Computed values

O vacancy near the interface of amorphous HfO₂ on one-layer WSe₂, 6.3 Å into the amorphous HfO2 from interface 1, at a site bonded to 3 Hf by HSE06+D3(BJ) (remark: one site in one model; this method missed its lab check) => 177Hf isotropic hyperfine interaction at the main spin-bearing atom, charge state +1 377.5 MHz